First-principles data

| Compound | Space group | Case | Functional | Remark | Result |
|---|---|---|---|---|---|
| clinopyroxene CaCoGe2O6 | - | - | r2SCAN+U and HSE06 | - | εs 9.2 |
| AgScHfS4 | Imma | p-type transport | HSE06 with spin–orbit coupling | - | thermopower at 300 K for a doping level of 1e+18 cm⁻³ 455 μV/K; thermopower at 300 K for a doping level of 1e+19 cm⁻³ 265 μV/K; thermopower at 300 K for a doping level of 1e+20 cm⁻³ 128 μV/K; thermopower at 300 K for a doping level of 1e+21 cm⁻³ 54 μV/K |
| CuInHfS3 | Cmcm | - | r2SCAN meta-GGA | has imaginary modes | maximum imaginary frequency in the phonon spectrum (given as negative) -15 cm-1; maximum phonon frequency 347 cm-1 |
| GaSe2 | P-1 | absolute temperature 600 K | r2SCAN+rVV10 | - | median speed of heat-carrying phonons along the lowest-κ direction 0.89 km s⁻¹; median lifetime of heat-carrying phonons along the direction of lowest thermal conductivity 12 ps |
| TaPtAl | F-43m | - | r2SCAN meta-GGA | - | square root of the per-axis mean-square displacement (MSD) of Ta at 0 K 0.027 Å; square root of the per-axis mean-square displacement (MSD) of Pt at 0 K 0.027 Å; square root of the per-axis mean-square displacement (MSD) of Al at 0 K 0.047 Å |
| Cu2MgSiSe3S | Cm | - | r2SCAN meta-GGA | signs depend on the cell's orientation | nonlinear optical coefficient d32 10.9 pm/V; nonlinear optical coefficient d31 -8.08 pm/V; nonlinear optical coefficient d33 5.45 pm/V; nonlinear optical coefficient d11 1.50 pm/V; nonlinear optical coefficient d12 -0.74 pm/V; nonlinear optical coefficient d13 -0.61 pm/V |
| Rb2AgNbSe4 | Fddd | - | r2SCAN+rVV10 and r2SCAN | - | frequency of the strongest Raman-active phonon 247 cm-1; area percentage of the strongest Raman peak 40; absolute Raman efficiency of the dominant peak 1400 ×10⁻⁹ per cm per sr; differential Raman cross section per unit volume summed over all lines 3500 ×10⁻⁹ per cm per sr; average electronic permittivity εel 4.59 |
| KEuMo2O8 | P-1 | absolute temperature 300 K | r2SCAN meta-GGA | - | frequency at 50% cumulative lattice thermal conductivity for 100 nm grains 56 cm-1; frequency at 90% cumulative lattice thermal conductivity for 100 nm grains 296 cm-1 |